hybrid DFT (HSE06) gives Rb2AlInAs2O (P1) a theoretical energy gap of 1.98 eV. PBEsol+DMFT predicts that a (110)-oriented Zn3Pd2Ti surface (#99) (slab thickness = 6.7 Å) has a theoretical energy gap of 0.00 eV. rSCAN predicts that AcZnAsO (P4/nmm) has a theoretical energy gap of 0.72 eV. DFT (r2SCAN) predicts that a (010)-oriented Pd2Ta surface (#71) (slab thickness = 5.8 Å) has a theoretical energy gap of 0.00 eV. DFT-PBEsol gives Ca2PN3 (#64) a theoretical energy gap of 2.63 eV. BEEF-vdW gives a (010)-oriented Al5Co6Ge surface (#65) (slab thickness = 18.0 Å) a theoretical energy gap of 0.00 eV. r²SCAN+SOC gives a (001)-oriented AlAg2 surface (#15) (slab thickness = 6.9 Å) a theoretical energy gap of 0.00 eV. DFT (r2SCAN) predicts that the (10-10) surface of TaFeGe (P-62m) (5.4 Å film) has a theoretical energy gap of 0.00 eV. HISS predicts that the (101) surface of CaWO4 (I41/a) (9.5 Å film) has a theoretical energy gap of 6.83 eV. HISS gives a (001)-oriented Co2CuAs2O8 surface (#2) (slab thickness = 18.7 Å) a theoretical energy gap of 4.01 eV. hybrid DFT (HSE06) gives a (0001) film of AsTe2 (about 11 Å thick) a theoretical energy gap of 0.00 eV. DD-RSH-CAM gives Lu4S5O3 (#8) a theoretical energy gap of 3.98 eV.